Q: What does r2SCAN+rVV10 give for the reaction Ru(EtCp)2 → C14H17Ru* + H* (by C-H scission; Ru(EtCp)2 = bis(ethylcyclopentadienyl)ruthenium) at a full inhibitor layer of trimethoxy(propyl)silane (bound by Si(nPr)(OMe)3 → SiC5H13O2* + CH2O* + ½ H2; 2.0 per nm²) on clean (110) facet of Mo (1.54 nm² cell) (remark: not checked against measurements)?
A: The reaction energy with the products still adsorbed, referenced to the separated reactants is -0.57 eV.

Task: estimate the optB88-vdW//rev-vdW-DF2 result for the reaction Ru(CH3)Cp(CO)* → Ru(CH3)(Cp)* + CO* on Ru(0001) (remark: this method puts whole depositions too far uphill).
Answer: reaction energy with each species adsorbed separately -0.34 eV